Computed values

solid Ir(nbd)(C5H5), molecular crystal, SG C2/c, 8 f.u./primitive cell, hypothetical packing from the Co analog, disordered structure modeled as ordered by r2SCAN-D4//rev-vdW-DF2 (remark: the same calculation in rev-vdW-DF2 missed its lab check on differences between like compounds) -> E_sub (no ZPE or thermal corrections) 89.9 kJ/mol, enthalpy of sublimation at 298 K, estimated as the static sublimation energy minus 2RT 84.9 kJ/mol, static sublimation energy (D4 dispersion term only) 59.9 kJ/mol
a free-standing (010) film of 6 cation layers cut from monoclinic (P21/c) HfO2, with 1 × (3 O replaced by 2 N) on each face per 26 Å² cell by r2SCAN+rVV10 (remark: not checked against measurements) -> bond length averaged over cation layer 1 as counted from each of the two surfaces 2.058 Å, bond length averaged over cation layer 2 as counted from each of the two surfaces 2.134 Å, bond length averaged over cation layer 3 as counted from each of the two surfaces 2.124 Å
InGaZnO4 (amorphous, quench rate = 3 K/ps), Zn atom (neighbours O at 1.89, 1.94, 2.11 and 2.13 Å; nearest metal Ga at 2.73 Å; 3.78 Å from the defect) at an O vacancy (charge +2; the missing O was bonded to 2 Ga and 1 Zn; nearest metals Ga at 1.9 Å, Zn at 1.9 Å, Ga at 2.0 Å, Zn at 3.2 Å and Zn at 3.3 Å) by r2SCAN ΔSCF (remark: not checked against measurements; a learned potential made the glass; without the cell's charged background, about 0.2 eV higher per unit of positive charge) -> Zn 2p XPS binding energy shift vs. the mean over Zn atoms in the defect-free film 0.72 eV
decomposition of the BH adsorbate to B and H adatoms on molybdenum (321) by harmonic transition-state theory on r2SCAN+rVV10//rev-vdW-DF2 (remark: the same calculation in rev-vdW-DF2 missed its lab check on barriers) -> log10 of the rate constant of the forward reaction in s⁻¹ at 200 °C 9.7, log10 of the rate constant of the forward reaction in s⁻¹ at 300 °C 10.3, log10 of the rate constant of the forward reaction in s⁻¹ at 400 °C 10.7, log10 of the reverse rate coefficient in s⁻¹ per surface site at 300 °C, for unit coverages of the reacting species 9.2
decomposition of surface-bound SiH4 to surface-bound SiH3 and H on Ru(0001) with 11.8 coadsorbed Si atoms per nm², slab cell with a surface area of 1.02 nm² by harmonic transition-state theory on RPBE//rev-vdW-DF2 (remark: the layer has a lower arrangement that the search missed) -> log10 γ at 300 °C, γ = reaction probability per gas-surface collision -5.7
the gas-phase silylation PtCl2(CO)2 + SiH2Cl2 → Pt(SiHCl2)Cl(CO)2 + HCl by ωB97X-D3(BJ) -> r(Pt–Si) for the bond formed in the first product 2.34 Å, BO_Mayer(Pt–Si) of the new bond in product 1 0.84, Hirshfeld partial charge on the Pt atom of the first product 0.20 e, new H–Cl bond length in the second product 1.28 Å, Mayer bond index for the H-Cl bond formed in the second product 0.99
hydroxylated m-ZrO2(-111) with 4.5 bridging OH/nm², reaction O-H* + HfCp(OMe)3 → O-Hf(OMe)3* + CpH (HfCp(OMe)3 = (cyclopentadienyl)trimethoxohafnium), in-plane cell area 1.33 nm², pressure of the gas 10 Pa by transition-state theory on rev-vdW-DF2//r2SCAN+rVV10 (remark: this method missed its lab check on sticking probabilities; includes a rearrangement of the surface) -> Arrhenius activation energy of the reaction from the adsorbed state at 250 °C 0.60 eV, log k (base 10, k in s⁻¹) for the surface reaction from the adsorbed state at 250 °C 8.5
In-Ga-Zn oxide (amorphous, 10:1:1 metal atomic ratio), In atom (neighbours O at 2.15, 2.17, 2.18, 2.18, 2.22 and 2.22 Å; nearest metal In at 3.14 Å; 2.91 Å from the defect) at interstitial H (charge +1; as a hydroxyl; nearest metals In at 2.5 Å, In at 2.6 Å, In at 2.8 Å, In at 2.9 Å and In at 2.9 Å) by r2SCAN meta-GGA (remark: not checked against measurements; a learned potential made the glass; the structure isn't a minimum in HSE06; includes a lasting rearrangement of the glass; without the cell's charged background, about 0.2 eV higher per unit of positive charge; with the core hole its sign may differ) -> initial-state indium 1s core-electron binding energy minus its mean value in the film without defects -0.34 eV, initial-state In 1s core-level shift (CLS) from the same atom's binding energy in the pristine structure -0.29 eV
H interstitial in an amorphous In-Zn mixed oxide (In:Zn = 1:3 by moles of metal) by HISS (remark: a learned potential made the glass; leaves out levels buried in the valence band; some of its traps are shallow in r2SCAN, and may ionise in a larger cell) -> σ of the occupied KS level of H over sites, charge -1 0.27 eV
amorphous SiO2 with 4.1 OH per nm², reaction O-H* + Hf(NEtMe)4 → O-Hf(NEtMe)3* + HNEtMe (Hf(NEtMe)4 = tetrakis(ethylmethylamido)hafnium) at a full inhibitor layer of butylphosphonic acid (bound by BuPO3H2 + OH* → PC4H10O3* + H2O; 3.4 per nm²), less one molecule per cell,, 1.45 nm² cell, gas at 10 Pa by transition-state theory on r2SCAN+rVV10 (remark: not checked against measurements; an unconfirmed saddle; one patch of a glass that a learned potential made; the slab has a lower form; with estimated vibrations) -> log10(A / s⁻¹) for the reaction from the adsorbed state at 250 °C 13.1, log k (base 10, k in s⁻¹) for the surface reaction from the adsorbed state at 250 °C 4.8
Mn substituting for one Ir atom in the outermost plane of stepped Ir(211) by BEEF-vdW on rescaled rev-vdW-DF2 geometries (remark: the same calculation in rev-vdW-DF2 missed its lab check on pure metals) -> E_sub (vs. free Mn atom and solid Ir) -4.30 eV, seg. energy (ref. like site at depth 4.6 Å, negative favors this site) -0.39 eV
InClBr⁻ formation by electron attachment to gas-phase InCl2Br with loss of a neutral chlorine atom by ωB97M-V//ωB97X-D3(BJ) (remark: not checked against measurements) -> thermodynamic threshold energy at 0 K 0.37 eV
Cl_S substitution with a neighbouring V_S on the far side of free-standing 1L 2H-MoS2 by r2SCAN+rVV10 (remark: not checked against measurements) -> formation energy for q = 0, chemical potentials from Cl2 gas and α-S 3.37 eV
decomposition of adsorbed Rh(cyclo[C(CHCH3)CHCHCHCH])(1,3-cyclohexadiene) to adsorbed Rh(1,3-cyclohexadiene) and adsorbed cyclo[C(CHCH3)CHCHCHCH] on the (111) surface of rhodium, chd: 1,3-cyclohexadiene by optB88-vdW//rev-vdW-DF2 (remark: the same calculation in rev-vdW-DF2 missed its lab check; the barrier may be far too high, as the path may not begin at the reactant's lowest pose; the saddle is mainly another motion than the bond's breaking) -> reaction barrier measured from the adsorbed reactant 0.76 eV
bare W(110) slab, C atom (bonded to 2 H and 2 C; C-C 1.52 Å; one of 3 alike) of intact adsorbed HexSH, 0.88 nm⁻² coverage by r2SCAN ΔSCF on r2SCAN+rVV10 geometries (remark: its lab check passed, but had no case like this; at best metastable, as a reacted form is lower) -> C 1s binding energy (referenced to the Fermi level, calibrated to one measured line) 284.68 eV
lone rhodium atom on a free-standing one-layer InSe membrane with one missing Se atom in the top face, at the lowest-energy site by r2SCAN+rVV10 -> out-of-plane position relative to the sheet center plane 0.10 Å, Bader charge of Rh -0.77 e, Hirshfeld moment on Rh 0.37 μ_B, total magnetisation 1 μ_B, shortest Rh–In distance d_min 2.58 Å